{"compound": "Pd8SeS", "space_group": "P-4", "method": "r2SCAN", "a [Å]": 5.216, "c-axis lattice parameter [Å]": 5.660, "mass density [g/cm3]": 10.38, "average nearest-neighbour interatomic distance [Å]": 2.410, "shortest Se–neighbor distance in the first coordination shell [Å]": 2.455, "longest Se bond length in the first coordination shell [Å]": 2.541}
{"compound": "CoAl5", "space_group": "P-62m", "method": "SCAN+rVV10", "computed bandgap [eV]": 0.00}
{"compound": "MnPtCu2", "space_group": "P4/mmm", "method": "PBEsol+DMFT", "long-time d-shell moment in the paramagnet (maximum over sites) [μ_B]": 3.814, "largest instantaneous d-shell magnetic moment [μ_B]": 3.917}
{"compound": "V3Nb5", "space_group": "P4/mmm", "method": "AM05", "density of states N(E) averaged over approximately EF ± 0.2 eV [states/eV per atom]": 1.659}
{"compound": "BeHg3SeTe3", "space_group": "Amm2", "system": "at 3 GPa", "method": "TASK", "photon energy at which the absorption coefficient reaches 10 μm⁻¹ [eV]": 2.113, "589 nm reflectivity [%]": 30.69, "n(589 nm)": 3.416, "extinction coefficient k at 589 nm": 0.459, "n(193 nm)": 2.229, "extinction coefficient k at 193 nm": 1.634}
{"compound": "Hf6CuTeSe", "space_group": "P-6", "method": "r2SCAN+SOC", "formation energy [eV/atom]": -0.49}
{"compound": "Hf7AlC2N2", "space_group": "Pmm2", "system": "at 16 GPa", "method": "PBEsol", "density of states N(E) averaged over approximately EF ± 0.4 eV [states/eV per atom]": 0.470}
{"compound": "Pt3ZrTeSe7", "space_group": "P3m1", "system": "+3% uniaxial strain along [11-20]", "method": "rev-vdW-DF2", "average volume per atom [A^3/atom]": 22.7}